4H-CSi, B–Cl defect pair (B<sub>C</sub>–Cl<sub>C</sub>), 4H polytype, charge +1, spin 1/2, on the hexagonal site of C and the quasi-cubic site of C, about Cs symmetry, nucleus: C with 4 Si at 1.83 to 1.91 Å, 1.83 Å from the atom with the most spin, mean of 2 alike / r²SCAN on HSE06 geometries (remark: in a test radical the isotropic part was over 25% off the all-electron value) / isotropic ¹³C hyperfine coupling constant 34.4 MHz / ¹³C anisotropic hyperfine parameter b (A∥ = a + 2b) 2.19 MHz
(110) surface of rutile (P42/mnm) GeO2, with H2O at Δμ = -1.5 eV (relative to the free molecule, 0 K), most stable termination located / r²SCAN+rVV10 (remark: not checked against measurements) / water areal density 5.6 H2O per nm²